optB88-vdW gives the (1 0 0) surface of YPt5Al2 (I4/mmm, No. 139) (6.1 Å film) (remark: doubtful: it includes the strain energy of another functional's geometry) a surface formation energy of 1.84 J/m².
SCAN gives the (0 1 0) surface of Mg6SSe5 (C2/m, No. 12) (17.2 Å film) (remark: doubtful: it includes the strain energy of another functional's geometry) a surface formation energy of 0.80 J/m².
r2SCAN meta-GGA gives the (11-20) surface of Ag2Cu7 (P-31m, No. 162) (4.6 Å film) a surface formation energy of 1.44 J/m².
GGA-PBEsol gives the (1 1 0) surface of MgWRh2 (P4/mmm, No. 123) (8.1 Å film) a surface formation energy of 2.24 J/m².
PET-MAD-S 1.6 (machine-learned potential) gives the (0 1 0) surface of BaScAuSe3 (P2_1/m, No. 11) (8.1 Å film) a surface formation energy of 0.53 J/m².
GGA-PBEsol gives the (1 1 0) surface of Pd3Te2 (Cmcm, No. 63) (3.7 Å film) a surface formation energy of 0.87 J/m².
HSEsol gives the (1 0 0) surface of Au3Cu7 (C2/m, No. 12) (19.9 Å film) (remark: doubtful: it includes the strain energy of another functional's geometry) a surface formation energy of 1.51 J/m².
HSE06 hybrid DFT gives the (100) surface of YBO2Se (Cmc21) (5.6 Å film) a surface formation energy of 0.39 J/m².
PET-OMAD-S (machine-learned potential) predicts that the (11-20) surface of RuIrPd (P3m1, No. 156) (8.1 Å film) has a surface formation energy of 2.71 J/m².
vdW-DF-cx predicts that the (0 0 1) surface of NbMoSi (Pnma, No. 62) (16.1 Å film) (remark: doubtful: it includes the strain energy of another functional's geometry) has a surface formation energy of 2.86 J/m².
r2SCAN meta-GGA gives the (1 1 0) surface of La3Ag4Sn2Ge2 (C2/m, No. 12) (12.9 Å film) a surface formation energy of 1.06 J/m².
PET-OMAD-S (machine-learned potential) predicts that the (0 1 0) surface of ZrPd2Si2 (Cmc2_1, No. 36) (22.4 Å film) has a surface formation energy of 1.93 J/m².
HSEsol predicts that the (1 1 0) surface of RhNi3Al4 (P4/mmm, No. 123) (8.2 Å film) (remark: doubtful: it includes the strain energy of another functional's geometry) has a surface formation energy of 2.00 J/m².
DFT-LDA gives the (010) surface of GaNbO4 (Pnc2) (9.3 Å film) (remark: doubtful: it includes the strain energy of another functional's geometry) a surface formation energy of 2.00 J/m².
MACE-MPA-0 (machine-learned potential) gives the (100) surface of IrCo7Ni2 (C2/m) (12.5 Å film) a surface formation energy of 2.52 J/m².
HSE06 hybrid DFT gives the (1 1 0) surface of SrCoTeO5 (C2/c, No. 15) (10.4 Å film) a surface formation energy of 0.76 J/m².
HSE06 hybrid DFT gives the (10-10) surface of ZrCu2Ga (P6_3/mmc, No. 194) (3.6 Å film) (remark: doubtful: it includes the strain energy of another functional's geometry) a surface formation energy of 1.98 J/m².
DFT-LDA gives the (100) surface of TaPt2Pd (Pmmn) (13.6 Å film) (remark: doubtful: it includes the strain energy of another functional's geometry) a surface formation energy of 2.35 J/m².
HSE03 gives the (10-10) surface of Ca3CuIn3Si2 (P-62m) (6.2 Å film) (remark: doubtful: it includes the strain energy of another functional's geometry) a surface formation energy of 0.98 J/m².
SevenNet-l3i5 (machine-learned potential) predicts that the (11-20) surface of Ti2V2C3N (R-3m, No. 166) (5.9 Å film) has a surface formation energy of 2.89 J/m².
GGA-PBEsol predicts that the (1 1 0) surface of Ru2AlSi (P4/mmm, No. 123) (6.2 Å film) has a surface formation energy of 2.38 J/m².
r²SCAN+SOC predicts that the (0 1 0) surface of Ti3AuAl2 (Cmmm, No. 65) (17.6 Å film) has a surface formation energy of 1.93 J/m².
GGA-PBEsol predicts that the (1 1 0) surface of Ir2Ni5Ga (Fmmm, No. 69) (8.3 Å film) has a surface formation energy of 2.15 J/m².
HSE06 hybrid DFT predicts that the (1 0 0) surface of Ti2ZnSn (I4/mmm, No. 139) (4.0 Å film) (remark: doubtful: it includes the strain energy of another functional's geometry) has a surface formation energy of 1.56 J/m².
HSE06 hybrid DFT gives the (10-10) surface of Mg4IrRh3 (R-3m, No. 166) (5.0 Å film) (remark: doubtful: it includes the strain energy of another functional's geometry) a surface formation energy of 1.89 J/m².
HSE12s predicts that the (001) surface of NiCuAl (Cmcm) (9.5 Å film) (remark: doubtful: it includes the strain energy of another functional's geometry) has a surface formation energy of 1.90 J/m².
DFT-LDA gives the (0 1 0) surface of Pb5S2SeTe2 (Imm2, No. 44) (6.2 Å film) (remark: doubtful: it includes the strain energy of another functional's geometry) a surface formation energy of 0.21 J/m².
SOGGA gives the (1 1 0) surface of MnP-type PdGe (4.5 Å film) (remark: doubtful: it includes the strain energy of another functional's geometry) a surface formation energy of 1.43 J/m².
optB86b-vdW predicts that the (1 1 0) surface of La8Ag2Al (C2/m, No. 12) (9.8 Å film) (remark: doubtful: it includes the strain energy of another functional's geometry) has a surface formation energy of 1.03 J/m².
HSEsol predicts that the (1 0 1) surface of Zr5RuCo4 (P4/mmm, No. 123) (9.3 Å film) (remark: doubtful: it includes the strain energy of another functional's geometry) has a surface formation energy of 2.60 J/m².
DFT-LDA gives the (1 0 0) surface of SrAuCuGe2 (I-4m2, No. 119) (8.7 Å film) (remark: doubtful: it includes the strain energy of another functional's geometry) a surface formation energy of 1.22 J/m².
HSEsol+SOC predicts that the (1 1 0) surface of YPdNiIn (F-43m, No. 216) (4.6 Å film) (remark: doubtful: it includes the strain energy of another functional's geometry) has a surface formation energy of 1.08 J/m².